Simulation summary

When SrZrO3 (110) [Pm-3m] on a GaAs (110) [F-43m] substrate is calculated with r2SCAN+rVV10, the work of separation is 1.36 J/m^2, the smallest cross-interface atomic separation is 1.89 Å and the interfacial dipole shift is -0.98 eV.
We ran r2SCAN+rVV10 with dielectric-dependent hybrid r2SCAN band edges on the CuAlSe2 (101) [I-42d]/AgAlS2 (101) [I-42d] heterojunction (remark: not checked against measurements) and found that its valence band offset ΔEv (positive if lower in AgAlS2) is 1.29 eV and its conduction band offset ΔEc (positive if lower in AgAlS2) is 0.04 eV.
When Ta5Si3 (101) [I4/mcm] on an AlGaN2 (100) [Pmc21] [wurtzite (11-20)] substrate is calculated with r2SCAN+rVV10, the smallest cross-interface atomic separation is 2.09 Å and the interfacial dipole shift is -0.23 eV.
We ran r²SCAN on Ru3Ta on top of amorphous Al2O3 (remark: a learned potential made the glass) and found that its workfunction of the detached gate metal is 4.381 eV and its W_sep (unrelaxed) is 1.889 J/m^2.
When Fe(110) on Ti-ended TiB2(0001) (aluminium diboride structure) is calculated with r2SCAN+rVV10, the work of separation is 4.69 J/m^2, the work of adhesion (limited to the metal's work of cohesion) is 4.69 J/m^2, the equilibrium contact angle is 49 degrees and the film–substrate separation is 2.24 Å.
We ran r2SCAN with HSE06 band edges on Tc3Ir on top of amorphous Al2O3 (remark: a learned potential made the glass; doubtful) and found that its Schottky barrier Φp is 3.942 eV.
When C2/m As2Te3(100) on Pnma LaAsTe(100) is calculated with r2SCAN+rVV10 with HSE06 band edges, the valence band offset ΔEv (positive if lower in LaAsTe) is -0.22 eV and the conduction band offset ΔEc (positive if lower in LaAsTe) is -0.01 eV.
When the junction between BiAlO3 and La0.5Bi0.5AlO3, pseudomorphic on LSAT(001) is calculated with a dielectric-dependent hybrid with spin–orbit coupling (remark: this method failed a lab check: barrier for electrons), the conduction band offset ΔEc (positive if lower in BiAlO3) is 1.250 eV.
When the junction between BiAl0.25Lu0.75O3 and BaHf0.25Ti0.75O3, pseudomorphic on KTaO3(001) is calculated with a dielectric-dependent hybrid with spin–orbit coupling (remark: this method failed a lab check: barrier for electrons), the conduction band offset ΔEc (positive if lower in BiAl0.25Lu0.75O3) is -1.148 eV.
When WC (11-20) [P-6m2] on a PtS (101) [P42/mmc] substrate is calculated with r2SCAN+rVV10, the smallest cross-interface atomic separation is 1.78 Å and the interfacial dipole shift is -0.40 eV.
We ran r2SCAN+rVV10 with HSE06 band edges on the FePt (101) [P4/mmm]/RbPrSe2 (10-14) [R-3m] interface (remark: this method failed a lab check: a barrier's change between two metals on one substrate; 4f levels left out) and found that its Schottky barrier Φn is 0.71 eV and its Schottky barrier Φp is 1.80 eV.
When interfacial B_Si in the graded model of SiO2 on Si(110) (1.59×10¹⁴ per cm²) is calculated with r²SCAN (remark: a nearly equal site gives another shift; energies inside the insulator are largely the cost of charging the slab; an idealized interface; this method failed its lab check), the site energy w.r.t. the main interface site (substitutional, bulk-like Si) is 0.11 eV, the energy on the substitutional site in the fifth atomic layer of Si relative to the main interface site is 0.10 eV, the energy for Si-site substitution in the second atomic layer of Si with respect to the main interfacial site is 0.00 eV, the relative energy when substituting for Si in the first Si atomic layer (main interface site = 0) is 0.08 eV, the relative energy (Si site in bulk-like SiO2 vs. main interface site) is 2.99 eV and the relative energy (O site in bulk-like SiO2 vs. main interface site) is 2.61 eV.
We ran r2SCAN with HSE06 band edges on TaSi2 on AlGaN2(10-10) (remark: this method failed its lab check) and found that its Schottky barrier Φn is 1.53 eV and its Schottky barrier Φp is 2.66 eV.
We ran r2SCAN+rVV10 on NbRu (101) [P4/mmm] on a HfS2 (0001) [P-3m1] substrate (remark: this method failed a lab check: work of separation) and found that its work of separation is 1.66 J/m^2.
We ran r2SCAN with HSE06 band edges on GaAs (110) contacted by ScZn (remark: this method failed its lab check) and found that its Schottky barrier Φn is 0.37 eV and its Schottky barrier Φp is 0.85 eV.
When the TeO2 (100) [P41212]/Lu2SiO5 (11-1) [C2/c] heterojunction is calculated with r2SCAN+rVV10 with HSE06 band edges, the valence band offset ΔEv (positive if lower in Lu2SiO5) is 0.63 eV and the conduction band offset ΔEc (positive if lower in Lu2SiO5) is -1.76 eV.